Task: estimate the r2SCAN+rVV10 with HSE06 band edges result for interstitial S in YPSe3S [P-1] (remark: further charges may be stable).
Answer: transition level above valence band (+2/0) 0.19 eV and transition level below conduction band (+2/0) 1.96 eV